Calculated properties

## Ni3GeTe2 (space group P63/mmc, #194)
DFT (r2SCAN) results
electronic DOS in a window of about ±0.4 eV centered on the Fermi energy: 0.541 states/eV per atom

## Hf2NbSnS8 (space group P2/m, #10), +1% uniaxial strain along [001]
optB88-vdW results
electronic DOS in a window of about ±0.4 eV centered on the Fermi energy: 0.279 states/eV per atom

## MnGe2 (space group I4/mcm, #140)
DFT-PBEsol results
electronic DOS in a window of about ±0.4 eV centered on the Fermi energy: 0.669 states/eV per atom
spin polarization ratio near the Fermi energy: 7.42 %
maximum local spin moment: 1.517 Bohr magnetons
magnetocrystalline anisotropy energy (positive for an easy axis): -0.031 meV atom⁻¹
E_MCA/V (easy axis positive): -0.352 MJ/m³
mL (most magnetic element): 0.021 Bohr magnetons

## HfMo3Se2Te6 (space group P3m1), -1.2% uniaxial strain along [0001]
DFT-PBEsol results
electronic DOS in a window of about ±0.4 eV centered on the Fermi energy: 0.242 states/eV per atom

## FeMnCo2Pt8 (space group P-31m, #162)
DFT (r2SCAN) results
electronic DOS in a window of about ±0.4 eV centered on the Fermi energy: 0.848 states/eV per atom
spin polarization ratio near the Fermi energy: -32.91 %
maximum local spin moment: 3.913 Bohr magnetons

## eta′-Cu6Sn5
DFT-PBEsol results
electronic DOS in a window of about ±0.4 eV centered on the Fermi energy: 0.330 states/eV per atom

## Co2Pt5Ni3Si5 (space group R3m, #160)
r2SCAN+rVV10 results
electronic DOS in a window of about ±0.4 eV centered on the Fermi energy: 0.774 states/eV per atom

## HfFe4Al8 (space group I4/mmm, #139)
hybrid DFT (HSE06) results
electronic DOS in a window of about ±0.4 eV centered on the Fermi energy: 0.312 states/eV per atom
spin polarization ratio near the Fermi energy: -16.88 %
maximum local spin moment: 2.423 Bohr magnetons

## ordered Hf0.5Zr0.5V3Ge2 (space group Amm2, #38), -2.4% biaxial strain in the (001) plane
DFT-PBEsol results
remark: doubtful: the average over energy may be far from the value at the Fermi level itself, and can even change the other way
electronic DOS in a window of about ±0.4 eV centered on the Fermi energy: 0.533 states/eV per atom

## Ag3AsO4 (space group P-43n), -1% biaxial strain in the (001) plane
DFT-PBEsol results
electronic DOS in a window of about ±0.4 eV centered on the Fermi energy: 0.317 states/eV per atom
energy relative to the unstrained structure: 0.846 meV atom⁻¹
average in-plane normal stress (+ tensile, − compressive): -0.845 GPa

## YRu3AlSn (space group P63/mmc, #194), +1.2% biaxial strain in the (0001) plane
DFT-PBEsol results
electronic DOS in a window of about ±0.4 eV centered on the Fermi energy: 1.118 states/eV per atom
energy relative to the unstrained structure: 3.513 meV atom⁻¹
average in-plane normal stress (+ tensile, − compressive): 2.789 GPa

## Cr4AgZnSe8 (space group F-43m, #216)
PBEsol+SOC results
electronic DOS in a window of about ±0.4 eV centered on the Fermi energy: 0.322 states/eV per atom
maximum local spin moment: 2.908 Bohr magnetons
maximum absolute site-resolved orbital moment m_orb: 0.012 Bohr magnetons

## Hf2VWNi2Si6 (space group Cm)
MS0 results
remark: doubtful: the average over energy may be far from the value at the Fermi level itself, and can even change the other way
electronic DOS in a window of about ±0.4 eV centered on the Fermi energy: 0.455 states/eV per atom

## CrRhPtPd (space group P4mm), -1.5% biaxial strain in the (100) plane
hybrid DFT (HSE06) results
electronic DOS in a window of about ±0.4 eV centered on the Fermi energy: 0.539 states/eV per atom
maximum local spin moment: 3.149 Bohr magnetons

## PbSi5CGe5 (space group P3m1, #156)
DFT (r2SCAN) results
electronic DOS in a window of about ±0.4 eV centered on the Fermi energy: 0.141 states/eV per atom

## NpNi2Ge2 (space group P4/mmm, #123), +1.5% uniaxial strain along [001]
DFT-PBEsol results
electronic DOS in a window of about ±0.4 eV centered on the Fermi energy: 1.777 states/eV per atom
maximum local spin moment: 3.577 Bohr magnetons